Q: What does transition-state theory on optB88-vdW//r2SCAN+rVV10 give for the reaction [C6H6N]* + Ir(MeCp)(chd) → MeCp* + [C6H6N]Ir(chd) (Ir(MeCp)(chd) = (1,3-cyclohexadiene)(methylcyclopentadienyl)iridium) at a full inhibitor layer of aniline (bound by aniline → C6H6N* + ½ H2; 5.4 per nm²) on clean Cu(111) (1.48 nm² cell, gas at 10 Pa) (remark: not checked against measurements; a surface atom is drawn up, over an unknown barrier; an inhibitor lifts off the surface, over an unknown barrier; from a constrained structure, not a true saddle; with estimated vibrations)?
A: The lg(k/s⁻¹) for the reaction starting from the adsorbed state, 250 °C is -15.5.

Task: estimate the transition-state theory on HSE06-D3(BJ)//r2SCAN+rVV10 result for the reaction O-H* + LaCp3 → O-La(C5H5)2* + CpH (LaCp3 = tris(cyclopentadienyl)lanthanum) at a full inhibitor layer of (dimethylamino)trimethylsilane (bound by SiMe3(NMe2) + H* → SiC3H9* + C2H7N; 2.8 per nm²) on amorphous SiO₂ with 4.1 OH/nm² (1.45 nm² cell, gas at 10 Pa) (remark: not checked against measurements; a spectator ligand has slipped on or left its metal; one patch of a glass that a learned potential made; the slab has a lower form; with estimated vibrations).
Answer: lg(k/s⁻¹) for the reaction starting from the adsorbed state, 250 °C -17.1

Q: What does transition-state theory on optB88-vdW//r2SCAN+rVV10 give for the reaction RuCp2 → C10H9Ru* + H* (by C-H scission; RuCp2 = bis(cyclopentadienyl)ruthenium) at a full inhibitor layer of ethanol (bound by EtOH → C2H5O* + ½ H2; 5.7 per nm²), less one molecule per cell, on clean Ru(0001) (1.57 nm² cell, gas at 10 Pa) (remark: not checked against measurements; from a constrained structure, not a true saddle; the inhibitors move aside, over an unknown barrier; the top may be a constrained point on the way into the layer; with estimated vibrations)?
A: The lg(k/s⁻¹) for the reaction starting from the adsorbed state, 250 °C is 7.4 and the common logarithm of the rate coefficient for the reverse process (per second) at 250 °C is 12.2.

Task: estimate the transition-state theory on optB88-vdW//r2SCAN+rVV10 result for the reaction [C4H7O2]* + Ru(tmm)(CO)3 → [C4H7O2]Ru(tmm)(CO)2* + CO (Ru(tmm)(CO)3 = tricarbonyl(trimethylenemethane)ruthenium) at a full inhibitor layer of butanoic acid (bound by nPrCOOH → C4H7O2* + ½ H2; 5.6 per nm²) on clean TiN(100) surface (1.78 nm² cell, gas at 10 Pa) (remark: not checked against measurements; from a constrained structure, not a true saddle; its electronic state is in doubt; with estimated vibrations).
Answer: lg(k/s⁻¹) for the reaction starting from the adsorbed state, 250 °C -60.5

Task: estimate the transition-state theory on optB88-vdW//r2SCAN+rVV10 result for the reaction O-H* + HfCpCl3 → O-Hf(C5H5)Cl2* + HCl (HfCpCl3 = trichloro(cyclopentadienyl)hafnium) at a full inhibitor layer of aniline (bound by aniline + OH* → C6H6N* + H2O; 4.2 per nm²) on amorphous HfO₂ with 6.7 OH/nm² (1.19 nm² cell, gas at 10 Pa) (remark: not checked against measurements; a higher saddle may lie on the way; from a constrained structure, not a true saddle; one patch of a glass that a learned potential made; the products lie above the transition state; with estimated vibrations).
Answer: lg(k/s⁻¹) for the reaction starting from the adsorbed state, 250 °C -12.8

Q: What does transition-state theory on optB88-vdW//r2SCAN+rVV10 give for the reaction CoCp2 → Co(C5H5)* + C5H5* (CoCp2 = bis(cyclopentadienyl)cobalt) at a full inhibitor layer of acetic acid (bound by AcOH → C2H3O2* + ½ H2; 6.8 per nm²) on clean Co(0001) (1.47 nm² cell, gas at 10 Pa) (remark: not checked against measurements; a structure isn't fully relaxed; a surface atom is drawn up, over an unknown barrier; from a constrained structure, not a true saddle; its electronic state is in doubt; with estimated vibrations)?
A: The lg(k/s⁻¹) for the reaction starting from the adsorbed state, 250 °C is -27.6.

Task: estimate the transition-state theory on rev-vdW-DF2//r2SCAN+rVV10 result for the reaction [C4H9S]* + HfI4 → I* + [C4H9S]HfI3 at a full inhibitor layer of butanethiol (bound by BuSH → C4H9S* + ½ H2; 6.1 per nm²), less one molecule per cell, on bare W(110) (1.48 nm² cell, gas at 10 Pa) (remark: not checked against measurements; from a constrained structure, not a true saddle; the reference layer relaxed to a lower form; the top may be a constrained point on the way into the layer; with estimated vibrations).
Answer: lg(k/s⁻¹) for the reaction starting from the adsorbed state, 250 °C -12.0

Q: What does transition-state theory on optB88-vdW//r2SCAN+rVV10 give for the reaction Mo(NtBu)2(NMe2)* + H2 → MoH(NtBu)(NHtBu)(NMe2)* on amorphous MoO3 with 4.1 OH per nm² (a model of molybdenum's native oxide), carrying the product of O-H* + Mo(NtBu)2(NMe2)2 → O-Mo(NtBu)2(NMe2)* + HNMe2 (1.46 nm² cell, gas at 10 Pa) (remark: not checked against measurements; from a constrained structure, not a true saddle; one patch of a glass that a learned potential made; with estimated vibrations)?
A: The lg(k/s⁻¹) for the reaction starting from the adsorbed state, 250 °C is -0.4.